## SrMg2PtGe (I4mm)
r2SCAN meta-GGA results
formation enthalpy: -0.7 eV atom⁻¹

## Ge1 La4 Sb2 Te1 (P2/m, no. 10)
r2SCAN+rVV10 results
maximum ρλ over the transport axes: 126 ×10⁻¹⁶ Ω m²

## Hf1 Ir1 Mg1 Ru1 (F-43m, no. 216)
r2SCAN meta-GGA results
wavelength of the reflectance dip: 470 nm
reflectivity at the dip: 33 %

## Sr4In3 (R-3)
r2SCAN meta-GGA results
σ_abs/V for a small spherical nanoparticle in water at λ = 400–700 nm: 33 μm²/μm³
σ_abs/V for a small spherical nanoparticle in water at λ = 700–1350 nm: 6.0 μm²/μm³

## Y2SiB3 (Fmmm)
r2SCAN meta-GGA results
number of electrons in occupied 4d states per Y atom: 2.1
occupied Y 4d band center relative to the Fermi level: -2.75 eV
number of electrons in occupied 3p states per Si atom: 2.6
occupied Si 3p band center relative to the Fermi level: -3.72 eV
number of electrons in occupied 2p states per B atom: 2.5
occupied B 2p band center relative to the Fermi level: -3.65 eV

## F4 O2 Rb2 U1 (C2/m, no. 12)
r2SCAN meta-GGA results
nearest-neighbour U–O distance: 1.81 angstrom
nearest-neighbour U–F distance: 2.20 angstrom
nearest-neighbour Rb–F distance: 2.87 angstrom

## Cu2FeSiSe4 (I-42m)
r2SCAN meta-GGA results
electron effective mass: 4.10 m0

## Rb2U2O7 (P21/c)
HSE06 hybrid DFT results
calculated bandgap: 3.6 eV

## Al4 Pt1 Y1 (Cmcm, no. 63)
r2SCAN meta-GGA results
volume per atom: 18 Å³ per atom

## AcNiGa2 (Cmmm)
r2SCAN meta-GGA results
Ac-6d N(EF) per eV per Ac atom: 0.81
Ac-5f N(EF) per eV per Ac atom: 0.11
Ni-3d N(EF) per eV per Ni atom: 0.51
Ga-4s N(EF) per eV per Ga atom: 0.020
Ga-4p N(EF) per eV per Ga atom: 0.56

## CsCuS3 (C2/c)
r2SCAN+rVV10 results
effective mass mn* for electrons 18° away from [101]: 0.58 m0
me* along b: 0.73 m0
effective mass mn* for electrons 7° away from [10−1]: 3.2 m0

## Al2 Ga2 La1 (I4/mmm, no. 139)
r2SCAN meta-GGA results
number of electrons in occupied 4p states per Ga atom: 2.2
occupied Ga 4p band center relative to the Fermi level: -3.32 eV
number of electrons in occupied 3p states per Al atom: 1.9
occupied Al 3p band center relative to the Fermi level: -4.04 eV

## Gd1 Os2 (P6_3/mmc, no. 194)
r2SCAN meta-GGA results
number of electrons in occupied 5d states per Gd atom: 2.3
occupied Gd 5d band center relative to the Fermi level: -2.75 eV
number of electrons in occupied 4f states per Gd atom: 7.1
occupied Gd 4f band center relative to the Fermi level: -4.56 eV
number of electrons in occupied 5d states per Os atom: 6.9
occupied Os 5d band center relative to the Fermi level: -2.93 eV

## Ca3Zn2 (Immm)
r2SCAN meta-GGA results
volume per atom: 28 Å³ per atom

## As6 Ir2 Ni4 Sr3 (Immm, no. 71)
r2SCAN meta-GGA results
free-carrier plasma frequency: 3.40 eV
root-mean-square Fermi velocity: 4.13 ×10⁵ m/s
ρλ: 18.1 ×10⁻¹⁶ Ω m²
minimum plasma frequency: 2.53 eV
Drude plasma energy (maximum over directions): 4.56 eV
resistivity × MFP along the best axis: 10.0 ×10⁻¹⁶ Ω m²

## Ca2 Ce1 P4 Th1 (P2/m, no. 10)
r2SCAN+rVV10 results
bulk modulus B: 72.9 GPa

## Sr5AgO6 (C2/m)
r2SCAN meta-GGA results
max. atomic-sphere spin moment ms: 0.32 μ_B

## Mn1 Ru1 V4 (Cmmm, no. 65)
r2SCAN meta-GGA results
mean atoms-in-molecules (AIM) charge on V: 0.52 e
mean atoms-in-molecules (AIM) charge on Mn: -0.50 e
mean atoms-in-molecules (AIM) charge on Ru: -1.57 e

## Mo1 S6 W2 (P3m1, no. 156)
r2SCAN+rVV10 shifted to the HSE06 gap results
index of refraction at 589 nm for light polarized perpendicular to the c-axis: 4.43
c-axis refractive index at 589 nm: 2.95

## CsLi2ICl2 (P21/m)
r2SCAN+rVV10 results
electron effective mass: 0.42 m0

## Cl3 Sc1 (R-3, no. 148)
r2SCAN meta-GGA results
r2SCAN gap without SOC: 4.10 eV

## Al1 Zr5 (P4/mmm, no. 123)
r2SCAN meta-GGA results
volume per atom: 22 Å³ per atom

## Np1 O6 Ti2 (C2/m, no. 12)
r2SCAN+U results
hull distance: 0.0 meV per atom
density ρ: 6.35 g cm⁻³

## ZrTi5N6 (C2/m)
r2SCAN meta-GGA results
imaginary part of the dielectric constant due to interband transitions at 3 eV: 2.0
imaginary part of the dielectric constant due to interband transitions at 5 eV: 6.5

## C8H16N2NiS2 (C2/c, no. 15)
r2SCAN+rVV10 shifted to the HSE06 gap results
principal index of refraction at λ = 589 nm with vibration direction 3° from c: 1.74
refractive index along the b axis at 589 nm: 1.86
refractive index n for 589 nm light polarised nearly normal to the b–c plane: 1.88

## Bi3 Sn3 Zr10 (P-62m, no. 189)
r2SCAN meta-GGA results
electric field gradient Vzz at Sn: 11.2 ×10²¹ V/m²
quadrupole asymmetry parameter for tin: 0.81
electric field gradient Vzz at Bi: -23.7 ×10²¹ V/m²
quadrupole asymmetry parameter for bismuth: 0.70
size of the Bi NMR quadrupolar coupling CQ: 242 MHz
Bi NQR frequency ν_NQR (highest line): 38.7 MHz

## Na1 O6 P1 W1 (P2_1/c, no. 14)
r2SCAN meta-GGA results
number of electrons in occupied 5d states per W atom: 3.1
normalized first moment of the occupied W 5d projected density of states about the VBM: -3.86 eV
number of electrons in occupied 3p states per P atom: 1.0
normalized first moment of the occupied P 3p projected density of states about the VBM: -5.23 eV
number of electrons in occupied 2p states per O atom: 4.9
normalized first moment of the occupied O 2p projected density of states about the VBM: -2.51 eV

## RbSrLaBr6 (P-31c)
r2SCAN meta-GGA results
r2SCAN gap without SOC: 4.52 eV

## K2 O1 Se2 Ti1 (C2/m, no. 12)
r2SCAN+rVV10 results
number of electrons in occupied 3p states per K atom: 6.0
normalized first moment of the occupied K 3p projected density of states about the VBM: -12.85 eV
number of electrons in occupied 3d states per Ti atom: 2.4
normalized first moment of the occupied Ti 3d projected density of states about the VBM: -2.63 eV
number of electrons in occupied 2p states per O atom: 4.8
normalized first moment of the occupied O 2p projected density of states about the VBM: -3.87 eV

## Pd2PtZn2 (Cmmm)
r2SCAN meta-GGA results
free-carrier plasma frequency: 6.29 eV
root-mean-square Fermi velocity: 9.45 ×10⁵ m/s
ρλ: 12.1 ×10⁻¹⁶ Ω m²
minimum plasma frequency: 6.22 eV
Drude plasma energy (maximum over directions): 6.44 eV
resistivity × MFP along the best axis: 11.2 ×10⁻¹⁶ Ω m²

## Ba8 Ir1 Pt3 (R-3m, no. 166)
r2SCAN+rVV10 results
density of electronic states at εF: 0.47 per eV per atom

## P1 S2 Se1 Tl1 (Immm, no. 71)
r2SCAN+rVV10 results
conduction-band density-of-states effective mass: 1.9 m0
conduction band effective density of states Nc at room temperature: 6.8e+19 cm^-3
energy separation between the two lowest conduction bands: 0.66 eV
mh: 1.6 m0
DOS effective mass m*_DOS (holes): 3.3 m0
NV (300 K): 1.5e+20 cm^-3